Simulation summary

r2SCAN gives CaPt$_2$Zn$_4$ in I4/mmm, tetragonal a bulk modulus of 125 GPa. r2SCAN predicts that Ti3Mo3B4 in Amm2 has a density of 6.94 g/cm³, an energy above competing phases of 8 meV/atom, a cohesive energy of 6.27 eV/atom and a states at Fermi level of 0.27 per eV per atom. r2SCAN0 gives SrZr7VO16 in P1 a calculated band gap of 4.49 eV. r2SCAN+U gives CaMn$_2$F$_6$ in P4$_2$/mnm, tetragonal a calculated least direct gap of 4.34 eV. r2SCAN predicts that Ti2TaNb in Fm-3m has a largest atomic moment of 0.99 μB, a magnetisation of 0.00 T, a size of the spin polarisation at Fermi level of 0.00 % and a lead of parallel spins over the best other order of -59 meV per magnetic atom. r2SCAN+rVV10 gives RbAsF$_6$ in R-3, rhombohedral a formation energy of -2.70 eV/atom. r2SCAN predicts that Eu4Sb2O in I4/mmm has a volume of 28.5 Å³/atom. r2SCAN gives Ag2 Li1 Sb2 Y1 in P-3m1 a density of 6.92 g/cm³, an energy above competing phases of 24 meV/atom, a cohesive energy of 3.37 eV/atom and a states at Fermi level of 0.02 per eV per atom.